ZrTa2NbN4 (P-6m2) by r²SCAN+D3(BJ) => heat of formation -1.48 eV atom⁻¹
HfS8SnV2 (No. 6) by SevenNet-l3i5 (machine-learned potential) (remark: doubtful: it includes the strain energy of another functional's geometry) => heat of formation -0.85 eV atom⁻¹
Fe2NiPt6 (No. 69) by r²SCAN => heat of formation -0.29 eV atom⁻¹
Cu2ZnPbS4 (Pmn21) by r²SCAN => heat of formation -0.47 eV atom⁻¹
CdCs2GeOS3 (No. 1) by HSE06 => heat of formation -1.09 eV atom⁻¹
Hg2Se3Te2Zn3 (No. 160) by MACE-MPA-0 (machine-learned potential) => heat of formation -0.41 eV atom⁻¹
Ge3Se4Sn3Te2 (No. 8) by r²SCAN => heat of formation -0.23 eV atom⁻¹
Nb2NiS4Se2 (No. 12), sheet, 1-layer-thick film by PBEsol (remark: doubtful: it includes the strain energy of another functional's geometry) => heat of formation -0.84 eV atom⁻¹
RbGaF3 (P-1) by PET-MAD-S 1.6 (machine-learned potential) => heat of formation -2.81 eV atom⁻¹
Co2Ge2Y (No. 129) by r²SCAN => heat of formation -0.50 eV atom⁻¹
PSb3Si2Zn2 (No. 5) by r²SCAN (remark: doubtful: it includes the strain energy of another functional's geometry) => heat of formation -0.09 eV atom⁻¹
CuNZr3 (No. 63) by TM (remark: doubtful: it includes the strain energy of another functional's geometry) => heat of formation -0.91 eV atom⁻¹